Simulation summary

## Sn3GeS2Se6 (space group P3m1), (0001) in-plane biaxial strain of +1.6%, no out-of-plane cell relaxation
MACE-MPA-0+D3(BJ) (machine-learned potential) results
lowest zone-center optical phonon frequency (negative if imaginary): 13.90 cm⁻¹